First-principles data

formula, space group, system, method, static SCPH frequency of the lowest zone-center optical mode at 300 K using an MLIP [cm-1]
RbGeI3, R-3c, temperature: 300, "PET-OMAD, anharmonic (SCPH), static frequency at 300 K (on a structure that the potential relaxed and DFT didn't)", -12
Rb₂LiScSb₂, P-4m2, temperature: 300, "PET-MAD, anharmonic (SCPH), static frequency at 300 K, on a structure that the potential relaxed and DFT didn't", 62
AgCuI2, P-4m2, temperature: 300, "PET-OMAD, anharmonic (SCPH), static frequency at 300 K (on a structure that the potential relaxed and DFT didn't)", 34
rhombohedral LaGaO₃, R-3c, temperature: 300, "PET-MAD, anharmonic (SCPH), static frequency at 300 K, on a structure that the potential relaxed and DFT didn't", 36